Calculated properties

DD-RSH-CAM predicts that AgCd2AlS4 (space group I-42m) has a calculated Eg (DD-RSH-CAM) of 3.14 eV.